DFT results

Compound	Space group	Method	Permittivity at 633 nm (ε1)	Permittivity at 633 nm (ε2)
Ag2 Ca3 Zn9	Immm, #71	r²SCAN	-17	15
Ca3 In3 Ni1 Sn2	P$\bar{6}$2m, #189	r²SCAN	-6.3	25
Ag4 La1 Mg1	F$\bar{4}$3m, #216	r²SCAN	-10	14
Au2 Pt4 Si7	C2/m, #12	r²SCAN	2.3	21
C1 Mo2	R$\bar{3}$m, #166	r²SCAN	-0.28	17
Al1 Nb1 Pd1 Pt1	P4mm, #99	r²SCAN	-4.2	16
MgAu3In	P21/m	r²SCAN	-19	17
In4 Pt1	I4/mmm, #139	r²SCAN	-10	21